First-principles data

Ca2VN3 (space group C2/c) by a fit to the RPA's screening (on r2SCAN's bands) => inverse range of the dielectric screening 1.37 Å⁻¹
chalcopyrite CdSnP2 (space group I-42d) by r²SCAN => maximum directional lattice thermal conductivity at 300 K from the Boltzmann transport equation with r2SCAN 17.71 W/(m·K), increase in κL from natural abundance to isotopically pure at 300 K in r2SCAN 4.4 %